First-principles data

| Compound | Symmetry | System | Theory | Remark | Result |
|---|---|---|---|---|---|
| rutile magnesium fluoride | - | (101) surface plane, slab thickness = 10.3 Å | PBE | - | ionization energy 8.35 eV |
| WMoO6 | P4mm | neutral missing W atom, vs. pure elements, 32 atoms/cell | PBEsol | doubtful: the cell's symmetry or starting geometry may have kept it from a lower structure | formation energy 16.32 eV |
| HfZrO4 (HZO) | P-4m2 | neutral O self-interstitial, periodic cell with 48 atoms | HSE06@PBE | - | computed widest gap near the Fermi level 6.272 eV; computed gap between filled and empty levels 6.272 eV |
| Ir (iridium) | - | Pd substitutional, 1/27 substitution | WC | - | density of states within about 0.4 eV of the Fermi level 0.972 states/eV per atom |